compound & symmetry & theory & volume [A^3/atom] \\
\hline
C$_{12}$H$_{11}$ClO$_4$S & #2 & r2SCAN+rVV10 & 10 \\
Ag$_3$Co$_2$Br$_8$ (silver cobalt bromide) & #12 & r2SCAN+U+rVV10 & 27 \\
CsBa$_2$Al$_2$F$_{11}$ (cesium barium aluminum fluoride) & #139 & r²SCAN & 16 \\
Sr$_4$Tl$_2$N (strontium thallium nitride) & #141 & r²SCAN & 30 \\